{"compound": "MgZn₃Se₄", "space_group": "P-43m, no. 215", "system": "interstitial P atom (Pᵢ), an ordered alloy", "method": "r2SCAN", "remark": "the guest may have taken a host atom's site", "minimum P–Se interatomic distance in charge state +3 [Å]": 2.29}